Computed values

At the rVV10 level, WReTe4 (P-6m2) (at 1 GPa) shows a magnetic moment of 0.12 μB/atom.

According to DFT (PBE), CdMn3Se4 (P3m1) (remark: doubtful: the gap is so narrow that the bands may be inverted) has a directionally averaged hole effective mass (harmonic mean) of 0.151 mₑ.

At the DFT (PBEsol) level, MnN (P63mc) (+1% biaxial strain in the (0001) plane) shows an a-axis lattice constant of 2.943 Å, a lattice parameter c of 5.115 Å, a mass density of 5.970 g/cc, a mean NN distance of 1.831 Å, a shortest Mn nearest-neighbour distance of 1.831 Å and a longest center-to-vertex distance in the Mn coordination polyhedron of 1.848 Å.

According to DFT (PBEsol), Ta2Mo3Co3 (Amm2) (pressurized to 3 GPa) has a V/N of 13.9 Å³/atom.